Computed values

## H3PO4-induced splitting of Si(OH)2F-OSiH3 (SiO2 model cluster) at its Si–O bond under aqueous conditions, associative alternative to the lowest reaction path identified, at 1 M etchant with 3 more explicit waters
DLPNO-CCSD(T)/CBS//B3LYP-D4 plus ωB97M-V/SMD solvation results
remark: this method missed its lab check
maximum Gibbs energy rise from the reactants or any minimum to a later transition state at 25 °C: 86.0 kJ/mol

## H-terminated Si(111) with one H per top-layer Si atom, etch step H2O2(g) → H2O (near the surface, with no covalent bond to it) + O (on its neighbour Si and the site's own Si), with the surface's Si-Si (the named bond) parted (the first reaction of H2O2 near the Si-Si back bond of (*Si)3SiH), 1.15 nm² slab cell
rev-vdW-DF2//r²SCAN+rVV10 results
remark: not checked against measurements
E_ads before reaction (negative = bound): -0.17 eV
reaction energy from the separated reactants to the product: -4.28 eV

## boron monophosphide (space group F-43m), 90° Shockley partial dislocation, Burgers vector 1/6⟨112⟩, line along ⟨110⟩, glide plane (111), core structure: glide set, with the double-period reconstruction, dipole array with cores 16 Å apart
HSE06 on r²SCAN geometries results
remark: this method missed its lab check
HOMO position above bulk Ev, both cores considered, bulk bandgap 1.96 eV: 0.22 eV
lowest unoccupied level relative to the bulk VBM (over both cores, bulk band gap 1.96 eV): 1.48 eV

## bixbyite In2O3 (space group Ia-3), N on O's site next to Si on In's site, charge +3, spin 1/2, on the In site with 6 O at a mean 2.19 Å, about C1 symmetry, nucleus: In with 6 O at 2.12 to 2.31 Å, 3.21 Å from the atom with the most spin
HSE06 hybrid DFT results
remark: the isotropic part lacks core polarization
isotropic hyperfine coupling constant a_iso for ¹¹⁵In: 72.2 MHz
axial hyperfine parameter b for indium-115 (with A∥ = a + 2b): 6.45 MHz

## aqueous Zr–O hydrolysis (cluster: Zr(OH)3-OZr(OH)3, model for: ZrO2, reagent: H2O, assisting species: NH3), reactants plus 3 explicit H2O, etchant conc. 1 M, hydrolysis route
ωB97M-V/SMD//B3LYP-D4 results
remark: this method missed its lab check; rough, as its top isn't a saddle; the metal has fewer neighbors than in many solids, so may react far more easily than its film; the metal may hold too few waters; ωB97M-V's barriers on metals are below measured ones; forms with a further bridge, which can be much lower, were left out
gas-phase electronic contribution to the activation free energy at 25 °C: 49.5 kJ/mol
implicit solvation contribution to the free energy barrier at 25 °C: -6.4 kJ/mol
zero-point energy contribution to the Gibbs free energy of activation at 25 °C: 3.2 kJ/mol
thermal enthalpy contribution to ΔG‡ at 25 °C: -3.2 kJ/mol
entropy correction (-TΔS) to the Gibbs activation energy at 25 °C: 6.1 kJ/mol

## gaseous BCl2(OPh)⁺, doublet, cation of: dichloro(phenoxy)borane
ωB97X-D3(BJ) results
energy of zero-point vibrations: 2.784 eV

## AlH2[MeC(NMe)2] on the Ir(111) surface, Me-amd: N,N'-dimethylacetamidinate
optB88-vdW//rev-vdW-DF2 results
remark: the same calculation in rev-vdW-DF2 missed its lab check; a bond is so stretched that an adsorbate may be little more than its pieces
E_ads (negative if bound): -4.05 eV
ΔE_form (ref. Al(s), CH4(g), NH3(g), H2(g)): -0.22 eV

## m-hafnium dioxide, O_{i} center, q = +2
r2SCAN meta-GGA results
remark: such values missed their lab check
initial-state O 1s core-level binding energy shift relative to the pristine crystal for an atom 0.0 Å from the defect center: 6.15 eV
initial-state O 1s BE shift vs. pristine bulk (one atom at 1.5 Å from the defect center, lower-valued of 2 distinct environments there): 3.73 eV
O 1s BE shift vs. defect-free bulk in the initial-state approximation (single atom 1.5 Å from the defect centre, higher-valued of 2 environments at this distance): 3.84 eV
initial-state O 1s BE shift vs. pristine bulk (one atom at 2.4 Å from the defect center, lower-valued of 2 distinct environments there): 0.39 eV
O 1s BE shift vs. defect-free bulk in the initial-state approximation (single atom 2.4 Å from the defect centre, higher-valued of 2 environments at this distance): 0.47 eV
initial-state O 1s core-level binding energy shift relative to the pristine crystal for an atom 2.6 Å from the defect center: 0.32 eV